Computed values

| compound | method | remark | result |
|---|---|---|---|
| SnS$_2$(0001)/ScCl$_3$(0001) stack | r2SCAN+rVV10 | - | ideal work of separation (W$_{sep}$) 0.220 J m-2; shortest interfacial contact distance 3.69 angstrom; interface dipole (ID) 0.0597 eV |
| Nb$_4$AlC$_3$(0001)/cubic ZnS(110) stack | r2SCAN+rVV10 | - | shortest interfacial contact distance 2.49 angstrom; interface dipole (ID) 0.356 eV |
| Ni(001)/SrMoO$_4$(112) | r2SCAN+rVV10 | this method failed a lab check: a work of adhesion's change between two substrates | separation work 1.11 J m-2; work of adhesion (capped at twice the metal surface energy) 1.11 J m-2; Young contact angle θ$_Y$ 128 deg |
| Fm-3m BaO(100) on P-3m1 Sm2O2S(01-11) | r2SCAN+rVV10 with HSE06 band edges | 4f levels left out | VBO (BaO relative to Sm$_2$O$_2$S) -0.379 eV; CBO (BaO relative to Sm$_2$O$_2$S) -1.09 eV |
| Fm-3m KCl(100) on Pnma SrGd2O4(001) | r2SCAN+rVV10 | - | ideal work of separation (W$_{sep}$) 0.455 J m-2; shortest interfacial contact distance 2.73 angstrom; interface dipole (ID) -0.786 eV |
| Ag$_2$F(01$\bar{1}$1)/Na$_2$Te(110) contact | r2SCAN+rVV10 with HSE06 band edges | this method failed a lab check: a barrier's change between two metals on one substrate | Schottky barrier to the conduction band 1.33 eV; Schottky barrier to the valence band 1.39 eV |
| SrCl$_2$(111)/LaBO$_3$(100) stack | r2SCAN+rVV10 | - | ideal work of separation (W$_{sep}$) 0.882 J m-2; shortest interfacial contact distance 2.73 angstrom; interface dipole (ID) 1.98 eV |
| bilayer with SnS$_2$ on top of MoTe$_2$ | r2SCAN+rVV10 with HSE06 band edges | unreliable, as it has next to no gap; this method failed a lab check: barrier for holes | VBO (MoTe$_2$ relative to SnS$_2$) 2.25 eV |
| film of LiF(100) on BAs(110) | r2SCAN+rVV10 with HSE06 band edges | - | VBO (LiF relative to BAs) -4.17 eV; CBO (LiF relative to BAs) 5.93 eV |
| hexagonal BN(0001)/Bi$_2$O$_2$Se(112) stack, coincidence cell 2 | r2SCAN+rVV10 | - | ideal work of separation (W$_{sep}$) 0.360 J m-2; shortest interfacial contact distance 3.18 angstrom; interface dipole (ID) -0.303 eV |
| P63/mcm Y5Si3(10-10) on Pm-3m BaZrO3(100) | r2SCAN+rVV10 with HSE06 band edges | this method failed a lab check: a barrier's change between two metals on one substrate | Schottky barrier to the conduction band 0.363 eV; Schottky barrier to the valence band 4.32 eV |
| RbF(100)/BaHfN$_2$(001) stack | r2SCAN+rVV10 | - | ideal work of separation (W$_{sep}$) 0.841 J m-2; shortest interfacial contact distance 2.67 angstrom; interface dipole (ID) -0.702 eV |